Computed values

- Cd3S2Se (Imm2): PBEsol volume 26 Å³ per atom
- HfCo5 (Cmmm): r2SCAN net magnetic moment 1.2 μB per atom
- Mg2BiSbO6 (R-3): SevenNet-0 (machine-learned potential) bulk modulus 136 GPa
- Ti6CoCuRh4 (I4/mmm): r2SCAN computed band gap 0.0 eV